DFT results

Task: estimate the r2SCAN result for LiLaO$_{2}$ in P2$_{1}$/c, No. 14.
Answer: share of the lattice thermal conductivity that is tunnelling between modes at 300 K by the Boltzmann equation in r2SCAN 21 %, ratio of the best direction's lattice thermal conductivity to the worst's at 300 K by the Boltzmann equation in r2SCAN 1.27, lattice thermal conductivity in its worst direction at 300 K by the Boltzmann equation in r2SCAN 2.38 W/(m K), mean width of the phonons, as a share of their frequency, at 300 K by the Boltzmann equation in r2SCAN 6.6 %, lattice thermal conductivity in its best direction at 300 K by the Boltzmann equation in r2SCAN 3.04 W/(m K) and free path beyond which half of the heat is carried at 300 K by the Boltzmann equation in r2SCAN 18.4 nm

Q: What does Boltzmann equation in r2SCAN give for Li$_{2}$MgPdO$_{3}$ in Pmmn, No. 59?
A: The share of the lattice thermal conductivity that is tunnelling between modes at 300 K by the Boltzmann equation in r2SCAN is 5 %, the mean lattice thermal conductivity at 300 K by the Boltzmann equation in r2SCAN is 12.53 W/(m K) and the mean width of the phonons, as a share of their frequency, in r2SCAN at 300 K is 1.9 %.